Calculated properties

## tetragonal BaO6PbSn2 (space group P4/mmm)
HSE06@PBE results
calculated minimum direct band gap: 2.885 eV

## monoclinic O7Si2Y2 (space group P21/m), +2% strain along [100], no Poisson relaxation
DFT-PBEsol results
average nearest-neighbour interatomic distance: 1.734 Å
minimum first-shell coordination distance d_min of O: 1.619 Å
first-shell O bond distance (max.): 1.694 Å

## Cr3Si-type Nb3Os, -1% [001] uniaxial strain
SevenNet-l3i5 (machine-learned potential) results
strain energy: 0.852 meV/atom
uniaxial stress (+ tensile, − compressive): -1.572 GPa

## hexagonal MnPdSi (space group P-62m)
PET-OMat-S (machine-learned potential) results
enthalpy of formation: -0.38 eV/atom

## hexagonal GaInSSe (space group P-6m2), -1% [0001] uniaxial strain
HSE06@PBE results
calculated VBM–CBM gap: 1.26 eV

## tetragonal CdO2Sn (space group P4mm), at the lattice parameters of SnZnO2
PBE+D3(BJ) results
effective mass of electrons: 0.34 mₑ

## tetragonal CuNaO8Re2 (space group I-4)
SevenNet-l3i5 (machine-learned potential) results
remark: without LO-TO splitting
highest phonon wavenumber at q = 0 (without LO–TO splitting): 1027 1/cm

## marcasite-type As2Co
DFT-PBEsol results
remark: doubtful: it includes the strain energy of another functional's geometry
enthalpy of formation: -0.36 eV/atom
experimental value: formation enthalpy = -22 kcal/mol (marcasite, 298 K)

## Heusler AlCu2Zr
PET-OMat-S (machine-learned potential) results
remark: without LO-TO splitting
highest phonon wavenumber at q = 0 (without LO–TO splitting): 252 1/cm

## 6H-CSi (space group P63mc), (0001)-plane biaxial strain: +3%
DFT-PBEsol results
hole effective mass (harmonic mean over directions): 0.507 mₑ
strain energy: 32.24 meV/atom
average of the two in-plane principal stresses (tension taken as positive): 15.75 GPa
experimental value: unstrained CSi (6H, P63mc): hole mass = 1 m_e (single overall value)

## trigonal AlIn2PbSr2 (space group P3m1), +3.6% [1-100] uniaxial strain
DFT-PBE results
a-axis length: 5.112 Å
unit cell dimension c: 8.327 Å
ρ: 5.732 g/cc
average nearest-neighbour interatomic distance: 3.120 Å
first-shell Pb bond distance (max.): 3.431 Å
avg. transverse strain ε_T: -1.635 %

## trigonal Se2Te6Ti3W (space group P3m1)
PET-OMat-S (machine-learned potential) results
remark: doubtful: it includes the strain energy of another functional's geometry
enthalpy of formation: -0.56 eV/atom